Al2PBi (I-42d) by r2SCAN (remark: doubtful) → CBM effective mass 0.32 m_0